First-principles data

Q: What does PBEsol+SOC give for ordered PuSe0.25S0.75 in No. 221 ((001) plane strained biaxially by +0.8%)?
A: The magnetic moment per atom is 2.48 μB/atom.

Q: What does DFT-r2SCAN give for VSrF6 in No. 166 (antiferromagnetic order between adjacent (10-10) planes) (remark: doubtful: it includes the strain energy of another functional's geometry)?
A: The relative energy vs. FM start is -13.19 meV per V atom.

Task: estimate the MS0 result for BaCo2Ge2 in I4/mmm.
Answer: theoretical bandgap energy 0.00 eV

Q: What does DFT-PBEsol give for GaPd2La in No. 194?
A: The volume per atom is 19.9 Å^3/atom.

Task: estimate the DFT-PBEsol result for Ta4Pd in I4/m.
Answer: density of states N(E) averaged over approximately E_F ± 0.2 eV 0.875 states/eV per atom

Task: estimate the DFT-PBEsol result for TiV3C3 in R3m (-1.5% biaxial strain in the (0001) plane).
Answer: volume per atom 9.8 Å^3/atom

Q: What does DFT (LDA) give for MnInCu2Se4 in No. 121?
A: The density of states N(E) averaged over approximately E_F ± 0.2 eV is 0.314 states/eV per atom, the spin polarisation near the Fermi level is 98.60 % and the largest single-site spin moment (m_max) is 3.867 μB.

Q: What does DFT-HSE06 give for AlPtPdHf in No. 216?
A: The volume per atom is 16.4 Å^3/atom.

Task: estimate the DFT-HSE06 result for Fe2AgSbTe4 in No. 42 (remark: not the ground state).
Answer: magnetic moment per atom 1.00 μB/atom

Task: estimate the DFT-PBEsol result for AlCo4Mn3 in No. 65.
Answer: volume per atom 11.1 Å^3/atom

Task: estimate the DFT-PBEsol result for La3Si2C2 in I4/mmm.
Answer: density of states N(E) averaged over approximately E_F ± 0.2 eV 0.703 states/eV per atom, isotropic shear modulus μ (Hill approximation) 36.99 GPa, modulus of elasticity (Hill average) 95.93 GPa, C11 127.9 GPa, C12 80.18 GPa and C13 39.86 GPa

Q: What does DFT-PBEsol give for WVTa2N4 in No. 156 ((0001) plane strained biaxially by -3.6%)?
A: The volume per atom is 9.4 Å^3/atom.